{"compound": "La3YO6", "space_group": "Pm", "system": "F substituting for O (site 1 of 6), 16.7% F", "method": "DFT-LDA", "remark": "doubtful: the moment doesn't fit the electron count, so bands are partly filled on this k-mesh", "net magnetic moment of the simulation cell (spin only) [μB]": 0.804, "maximum atom-resolved spin moment [μB]": 0.130}
{"compound": "CdBr2", "system": "neutral bromine vacancy defect in a sheet, cell size N_atoms = 36", "method": "DFT (PBEsol)", "remark": "doubtful: a missing or small moment may come from starting with too little spin, or none", "net magnetic moment of the simulation cell (spin only) [μB]": 0.000, "maximum atom-resolved spin moment [μB]": 0.000}
{"compound": "marcasite CrSb2", "system": "tin dopant on an antimony site, 1 out of 16", "method": "HSE06 hybrid DFT", "remark": "not the ground state", "net magnetic moment of the simulation cell (spin only) [μB]": 25.76, "maximum atom-resolved spin moment [μB]": 3.405}
{"compound": "A-type Sc2O3", "system": "nitrogen dopant on an oxygen site (6-fold site), 16.7% N-doped", "method": "WC", "net magnetic moment of the simulation cell (spin only) [μB]": 0.987, "maximum atom-resolved spin moment [μB]": 0.633}
{"compound": "AlGa5PAs5", "space_group": "P3m1", "system": "tellurium dopant on an arsenic site (site 4 of 5), 20% Te-doped", "method": "PBE+D3(BJ)", "remark": "doubtful", "net magnetic moment of the simulation cell (spin only) [μB]": 0.184, "maximum atom-resolved spin moment [μB]": 0.043}
{"compound": "anatase-type ZrO2", "system": "nitrogen dopant on an oxygen site, 1 out of 20", "method": "r2SCAN meta-GGA", "net magnetic moment of the simulation cell (spin only) [μB]": 1, "maximum atom-resolved spin moment [μB]": 0.645}
{"compound": "rock-salt RbH", "system": "neutral rubidium vacancy defect, cell size N_atoms = 32", "method": "r2SCAN meta-GGA", "net magnetic moment of the simulation cell (spin only) [μB]": 0.998, "maximum atom-resolved spin moment [μB]": 0.045}
{"compound": "ordered In0.5Ga0.25Al0.25P", "space_group": "Cm", "system": "neutral phosphorus vacancy defect (site 5 of 8), cell size N_atoms = 32", "method": "r2SCAN+rVV10", "remark": "doubtful", "net magnetic moment of the simulation cell (spin only) [μB]": 0.333, "maximum atom-resolved spin moment [μB]": 0.031}